{"compound": "Pd3Cu2Sn", "space_group": "Cmmm, orthorhombic", "method": "r2SCAN", "absorptive part ε2 of the interband dielectric function averaged from 800 to 2500 nm": 36}